1. bare Mo(110), surface Mo atom (bonded to H and 10 Mo, and to 2 C of the adsorbate; 0.1 Å above the adsorbate-free surface's top heavy atom) beside intact adsorbed (2,4-dimethylpentadienyl)(ethylcyclopentadienyl)ruthenium, coverage 0.89 per nm²: PBEsol ΔSCF on r2SCAN+rVV10 geometries (remark: its lab check passed, but had no case like this; partly dissociated, with a bond stretched by over 18%) Mo 3d5/2 core-level binding energy relative to EF (calibrated against one experimental peak) 227.91 eV, XPS chemical shift of Mo 3d5/2 from the substrate component 0.01 eV